{"formula": "SiC", "sg": "F-43m, No. 216", "case": "Ti substituting for Si at the (110) antiphase boundary, after sliding sideways from the ideal structure, charge 0", "xc": "HSE06 on r2SCAN geometries", "remark": "not checked against measurements; the reference site may not be converged", "E_seg at the site nearest the fault plane, negative for binding [eV]": 0.403, "segregation energy at the lowest-energy site near the fault (negative = bound) [eV]": -0.328}
{"formula": "GaN", "sg": "P6_3mc, No. 186", "case": "Ca substituting for Ga at an IDB*-type inversion domain boundary on (10-10), charge -1", "xc": "r²SCAN", "remark": "not checked against measurements", "E_seg at the site nearest the fault plane, negative for binding [eV]": -0.197}
{"formula": "Ru", "sg": "P6_3/mmc, No. 194", "case": "substitutional Sb solute on the Ru site at the (0001) deformation fault (I2)", "xc": "PBEsol on r2SCAN geometries", "remark": "not checked against measurements; the reference site may not be converged", "E_seg at the site nearest the fault plane, negative for binding [eV]": -0.807}
{"formula": "Rh", "sg": "Fm-3m, No. 225", "case": "Cr_Rh at the (111) CTB", "xc": "r²SCAN", "remark": "not checked against measurements", "E_seg at the site nearest the fault plane, negative for binding [eV]": -0.006, "segregation energy at the lowest-energy site near the fault (negative = bound) [eV]": -0.068}
{"formula": "Al3Sc", "sg": "Pm-3m, No. 221", "case": "Mg substituting for Al at the (111) antiphase boundary, with a shift of 1/2[1-10]", "xc": "r2SCAN (VASP)", "remark": "not checked against measurements", "E_seg at the site nearest the fault plane, negative for binding [eV]": 0.093, "segregation energy at the lowest-energy site near the fault (negative = bound) [eV]": -0.292, "change in the fault energy per 1% of sites (of the Al sites, estimated for a dilute random solution) [mJ/m²]": 0.6}
{"formula": "Cu", "sg": "Fm-3m, No. 225", "case": "Cu-site Be at the energy barrier top for 1/2[1-10] shear on (110)", "xc": "PBEsol on r2SCAN geometries", "remark": "not checked against measurements", "E_seg at the site nearest the fault plane, negative for binding [eV]": -0.353}
{"formula": "InN", "sg": "P63mc", "case": "interstitial He at the I2 stacking fault on (0001), charge 0", "xc": "PBEsol on r2SCAN geometries", "remark": "not checked against measurements", "defect–fault interaction energy at the energetically preferred fault site, negative if attractive [eV]": 0.330, "segregation energy at the lowest-energy site near the fault (negative = bound) [eV]": -0.001}
{"formula": "InAs", "sg": "F-43m, No. 216", "case": "Ti_In at the (111) CTB, a rotation twin, charge +1", "xc": "PBEsol on r2SCAN geometries", "remark": "not checked against measurements", "dopant segregation energy at the site closest to the fault plane, taken from the side of the polar fault with the lower dopant energy, negative values meaning segregation is favored [eV]": -0.056}
{"formula": "Ta", "sg": "Im-3m", "case": "Ca on Ta's site at the coherent twin boundary on (112), after sliding sideways from the ideal structure", "xc": "PBEsol on r2SCAN geometries", "remark": "not checked against measurements; the reference site may not be converged", "E_seg at the site nearest the fault plane, negative for binding [eV]": -0.244}
{"formula": "IrAl", "sg": "Pm-3m", "case": "Mn on Ir's site at the antiphase boundary on (110), with a shift of 1/2[1-11], after sliding sideways from the ideal structure", "xc": "RPBE on r2SCAN geometries", "remark": "not checked against measurements; the reference site may not be converged; a structure wasn't relaxed in its final electronic state; the guest's magnetic state differs between sites", "E_seg at the site nearest the fault plane, negative for binding [eV]": 0.245}
{"formula": "Ge in place of one Zr atom 4.3 Å below the Si-terminated ZrSi2(021) surface", "case": "axes c < a < b", "xc": "RPBE on rescaled rev-vdW-DF2 geometries", "remark": "the same calculation in rev-vdW-DF2 missed its lab check on pure metals; reference state: metastable, as a structure with a displaced host atom lies lower", "ΔE_seg (this site minus the equivalent site at 4.6 Å depth) [eV]": 0.11}
{"formula": "Sb in place of one Ni atom 0.7 Å below the Ni-terminated δ-Ni2Si(100) surface", "case": "axes b < a < c, Sb relaxes off the site", "xc": "r2SCAN+rVV10 on rescaled rev-vdW-DF2 geometries", "remark": "the same calculation in rev-vdW-DF2 missed its lab check on pure metals; reference state: a host atom moved far off its site; reference state: metastable, as a structure with a displaced host atom lies lower", "ΔE_seg (this site minus the equivalent site at 3.8 Å depth) [eV]": -3.52}
{"formula": "BP", "sg": "F-43m, No. 216", "case": "Mn_B at the (111) CTB, a rotation twin, charge -1", "xc": "r²SCAN", "remark": "not checked against measurements; the charge may not stay on the guest; the guest's magnetic state differs between sites", "dopant segregation energy at the site closest to the fault plane, taken from the side of the polar fault with the lower dopant energy, negative values meaning segregation is favored [eV]": -0.311}
{"formula": "Pt in place of one Al atom in the top plane of the Al(111) surface", "xc": "rev-vdW-DF2", "remark": "this method missed its lab check on pure metals; reference state: run without spin, though it may be magnetic", "ΔE_seg (this site minus the equivalent site at 4.7 Å depth) [eV]": 0.07}
{"formula": "Ir", "sg": "Fm-3m, No. 225", "case": "Ir-site Hf at the energy barrier top for 1/6[11-2] shear on (111)", "xc": "PBEsol on r2SCAN geometries", "remark": "not checked against measurements", "E_seg at the site nearest the fault plane, negative for binding [eV]": -0.203}
{"formula": "Sn_Si defect 3.0 Å beneath the Co/Si-terminated (100) surface of CoSi", "xc": "BEEF-vdW on rescaled rev-vdW-DF2 geometries", "remark": "the same calculation in rev-vdW-DF2 missed its lab check on pure metals", "ΔE_seg (this site minus the equivalent site at 4.4 Å depth) [eV]": -0.10}
{"formula": "GaP", "sg": "F-43m, No. 216", "case": "Mn substituting for Ga at the (110) antiphase boundary, after sliding sideways from the ideal structure, charge -1", "xc": "r2SCAN (VASP)", "remark": "not checked against measurements; the reference site may not be converged", "E_seg at the site nearest the fault plane, negative for binding [eV]": 0.479, "segregation energy at the lowest-energy site near the fault (negative = bound) [eV]": -0.125}
{"formula": "Pt substituting for one Si atom in the outermost atomic layer of Si-terminated IrSi(011)", "case": "axes b < a < c", "xc": "rev-vdW-DF2", "remark": "this method missed its lab check on pure metals; reference state: a whole plane shifted sideways, so it may depend on the slab's size", "ΔE_seg (this site minus the equivalent site at 4.5 Å depth) [eV]": -0.91}
{"formula": "W", "sg": "Im-3m", "case": "Ir on W's site at the coherent twin boundary on (112)", "xc": "RPBE on r2SCAN geometries", "remark": "not checked against measurements", "E_seg at the site nearest the fault plane, negative for binding [eV]": -0.625, "segregation energy at the lowest-energy site near the fault (negative = bound) [eV]": -0.745}
{"formula": "GaSb", "sg": "F-43m, No. 216", "case": "Ca_Ga at the (111) intrinsic stacking fault, charge -1", "xc": "PBEsol on r2SCAN geometries", "remark": "not checked against measurements", "dopant segregation energy at the site closest to the fault plane, taken from the side of the polar fault with the lower dopant energy, negative values meaning segregation is favored [eV]": -0.139}
{"formula": "Ge", "sg": "Fd-3m", "case": "O on Ge's site at the extrinsic stacking fault on (111), charge 0", "xc": "HSE06 on r2SCAN geometries (VASP)", "remark": "not checked against measurements", "E_seg at the site nearest the fault plane, negative for binding [eV]": -0.063, "segregation energy at the lowest-energy site near the fault (negative = bound) [eV]": -0.080}
{"formula": "Mo", "sg": "Im-3m", "case": "Mn on Mo's site at the top of the slip by 1/2[11-1] on (112)", "xc": "r²SCAN", "remark": "not checked against measurements", "E_seg at the site nearest the fault plane, negative for binding [eV]": -0.378}
{"formula": "Cu in place of one Sc atom in the top plane of the Sc-terminated ScSi(010) surface", "case": "axes c < a < b", "xc": "r2SCAN+rVV10 on rescaled rev-vdW-DF2 geometries", "remark": "the same calculation in rev-vdW-DF2 missed its lab check on pure metals; reference state: run without spin, though it may be magnetic", "ΔE_seg (this site minus the equivalent site at 4.8 Å depth) [eV]": -0.86}
{"formula": "Au", "sg": "Fm-3m, No. 225", "case": "N interstitial at the (111) intrinsic stacking fault", "xc": "r2SCAN (VASP)", "remark": "not checked against measurements", "defect–fault interaction energy at the energetically preferred fault site, negative if attractive [eV]": -0.048}